First-principles data

[r2SCAN+rVV10] wz-Al0.67Sc0.33N with a cation-site Y concentration of 8.33%, (0001) film at -2% biaxial strain, one quasi-random Al28Sc16Y4N48 cell (remark: this method missed its lab check): electronic dielectric constant in the basal plane = 5.21, ε_∞ parallel to c = 5.35
[DFT (LDA)] wurtzite AlN with Mg on 8.33% of the cation sites and Sn on 8.33% of the cation sites, stress-free, one quasi-random Al40Mg4Sn4N48 cell (remark: the same calculation in r2SCAN+rVV10 missed its lab check): electronic dielectric constant in the basal plane = 4.73, ε_∞ parallel to c = 5.02
[r2SCAN+rVV10] Be and Hf co-doped wurtzite AlN (8.33% and 8.33% of cation sites, respectively), stress-free, one quasi-random Al40Be4Hf4N48 cell (remark: this method missed its lab check): electronic dielectric constant in the basal plane = 4.54, ε_∞ parallel to c = 4.80
[DFT-HSE06] wz-AlN with a cation-site Cr concentration of 8.33%, stress-free, one quasi-random Al44Cr4N48 cell (remark: the same calculation in r2SCAN+rVV10 missed its lab check): electronic dielectric constant in the basal plane = 4.44, ε_∞ parallel to c = 4.69